Computed values

With rev-vdW-DF2, we obtain for adsorbed N atom (N_ad) on free-standing monolayer 1T-HfSe2 (remark: the same atoms are lower as another defect; not checked against measurements) a neutral defect formation energy referenced to N2 gas of 2.92 eV.
Calculations on an adsorbed Ti atom on an isolated MoS2 monolayer (2H polytype) with both in-plane lattice constants expanded by 2% with r2SCAN+rVV10 (remark: not checked against measurements) yield an E_f (q = 0) vs. hcp Ti of 1.66 eV.
Calculations on F on S's site beside a vacancy of S across the layer in free-standing monolayer 2H-WS2 with rev-vdW-DF2 (remark: the same atoms are lower as another defect; a lower bound, as the guest's own compounds aren't counted; not checked against measurements) yield an energy of formation when neutral, tungsten-rich, taking fluorine from F2 gas of 0.18 eV and an energy of formation when neutral, sulfur-rich, taking fluorine from F2 gas of 2.67 eV.
With r2SCAN+rVV10, we obtain for an adatom of H on free-standing monolayer WSe2 (2H) under 2% biaxial compression (remark: the same atoms are lower as another defect; not checked against measurements) a neutral defect formation energy referenced to H2 gas of 1.98 eV.
With HSE06 hybrid DFT, we obtain for nitrogen ad-atom on a free-standing GaS sheet one layer thick (remark: the same atoms are lower as another defect; not checked against measurements) a neutral defect formation energy referenced to N2 gas of 3.67 eV.
With rev-vdW-DF2, we obtain for adsorbed Y atom (Y_ad) on free-standing monolayer 1T-PtSe2 (remark: depends on the cell's size; the same atoms are lower as another defect; not checked against measurements) an E_f (q = 0) vs. hcp Y of -0.62 eV.
With r2SCAN+rVV10, we obtain for V_N–Mg_B pair in isolated 1L h-BN (remark: depends on the cell's size; not checked against measurements) a formation energy when neutral (from hcp Mg, α-B and N2 gas) of 8.07 eV.